1. B2 ScIr [Pm-3m], cell and coordinates from the r²SCAN meta-GGA: DFT-r2SCAN mean Fermi velocity 7.68 ×10⁵ m/s
2. Hf5NiSb3 [P63/mcm], r2SCAN structure: LAK mean Fermi velocity 4.01 ×10⁵ m/s
3. LuNiAl [P-62m], cell and coordinates from the r²SCAN meta-GGA: r²SCAN + SOC mean Fermi velocity 4.63 ×10⁵ m/s
4. TiCu2P [I4_1/amd], cell and coordinates from the r²SCAN meta-GGA: DFT-PBEsol mean Fermi velocity 3.34 ×10⁵ m/s
5. β-ditantalum nitride, cell and coordinates from the r²SCAN meta-GGA: DFT-HSE06 mean Fermi velocity 6.42 ×10⁵ m/s
6. Y3Ge4 [Cmcm], crystal structure from r²SCAN, cell edges a, b, c in order of increasing length: DFT-r2SCAN mean Fermi velocity 5.59 ×10⁵ m/s
7. Zr5Sb3As [P6_3/mcm], cell and coordinates from the r²SCAN meta-GGA: LAK mean Fermi velocity 3.85 ×10⁵ m/s
8. Pt3Bi2Se2 [I213], r2SCAN structure: LAK mean Fermi velocity 6.78 ×10⁵ m/s
9. CsHg [P-1], crystal structure from r²SCAN, cell edges a, b, c in order of increasing length: DFT-r2SCAN mean Fermi velocity 3.24 ×10⁵ m/s
10. HfCd [P4/nmm], cell and coordinates from the r²SCAN meta-GGA: DFT-HSE06 mean Fermi velocity 7.82 ×10⁵ m/s
11. LaRhGe2 [Cmcm], structure optimized with r2SCAN, axes chosen so that b > a > c: DFT-PBEsol mean Fermi velocity 5.93 ×10⁵ m/s
12. LaMg2Cu9 [P63/mmc], r2SCAN structure: DFT-PBEsol mean Fermi velocity 4.65 ×10⁵ m/s
13. CsCl-type LiPd, cell and coordinates from the r²SCAN meta-GGA: DFT-HSE06 mean Fermi velocity 12.8 ×10⁵ m/s
14. CaGaGe [P6_3/mmc], cell and coordinates from the r²SCAN meta-GGA: DFT-r2SCAN mean Fermi velocity 4.70 ×10⁵ m/s
15. LiRhIn2 [Fm-3m], cell and coordinates from the r²SCAN meta-GGA: DFT-r2SCAN mean Fermi velocity 9.87 ×10⁵ m/s
16. La5Pb3As [P6_3/mcm], cell and coordinates from the r²SCAN meta-GGA: DFT-HSE06 (remark: its Fermi surface is small, so slight doping could change this greatly; this method found a gap on its coarse mesh, which may be false) mean Fermi velocity 2.39 ×10⁵ m/s